First-principles data

crystal; space group; theory; remark; result
trigonal TaW₂; P-3m1; r2SCAN, intrinsic part, bands filled at 300 K; -; "unconventional spin Hall conductivity (r²SCAN, spin polarisation along the spin flow) 40 ħ/e S/cm; spin Hall conductivity (r2SCAN) -905 ħ/e S/cm"
ScRe2C2; R-3m; r2SCAN, intrinsic part, bands filled at 300 K; -; "unconventional spin Hall conductivity (r²SCAN, spin polarisation along the spin flow) 230 ħ/e S/cm; spin Hall conductivity (r2SCAN) -273 ħ/e S/cm"
tetragonal HfTaTe; P4/nmm; r2SCAN, intrinsic part, bands filled at 300 K; -; "unconventional spin Hall conductivity (r²SCAN, spin polarisation along the spin flow) 23 ħ/e S/cm; spin Hall conductivity (r2SCAN) -24 ħ/e S/cm"
HfTa9Nb2C6; P31m; r2SCAN, intrinsic part, bands filled at 300 K; two meshes differ by 19; unconventional spin Hall conductivity (r²SCAN, spin polarisation along the spin flow) 27 ħ/e S/cm